Compound; Symmetry; Theory; Result
MoSe2O7; P1; DFT (r2SCAN); ε_inf 4.21
Sr2WO5; Pna21; DFT (r2SCAN); "ε_inf 4.05; lowest zone-center optical phonon frequency 31 1/cm; maximum phonon frequency ω_max at Γ (with NAC) 874 1/cm; average polar-mode frequency ⟨ω⟩ 95 1/cm"
Ca(OCN)2; No. 12; DFT (r2SCAN); ε_inf 2.63
LiThCuP2 (lithium thorium copper phosphide); No. 156; DFT (r2SCAN); "ε_inf 13.92; lowest zone-center optical phonon frequency 93 1/cm; maximum phonon frequency ω_max at Γ (with NAC) 487 1/cm"